crystal  system  functional  remark  d_min(H_molecule–Ru_surface) [Å]  height of the precursor Ru atom above the topmost heavy atom of the undisturbed layer [Å]  net charge of the adsorbed molecule by Bader charge analysis [e]
bare Ru(0001)  tricarbonyl(trimethylenemethane)ruthenium adsorbed on a full inhibitor layer of benzaldehyde (bound by benzaldehyde → C7H5O* + ½ H2; 2.5 per nm²), less one molecule per cell,, 1.57 nm² cell  r2SCAN+rVV10  it binds more strongly between the inhibitors  2.73  2.8  -0.06